When Li on C's site in 3C-SiC in F-43m (charge +1, 2 unpaired electrons, Li relaxed off the site, like an interstitial beside a vacancy, no free-carrier scattering, 1e20 defects/cm³) is calculated with PBEsol (partly with r2SCAN force constants) + T-matrix and Boltzmann transport (remark: the same calculation in r2SCAN missed its lab check on dopants that give free carriers; the defect's scattering is probably a little low; leaves out scattering by the defect's spin or reorientation; may not be converged in the phonon mesh; from a small supercell, whose images affect the defect strongly; rough, as an atom is too loosely held to be harmonic; sensitive to a small gap between the defect's levels), the lattice thermal conductivity at 300 K (with only the defect's force-constant change) is 77.7 W/(m K).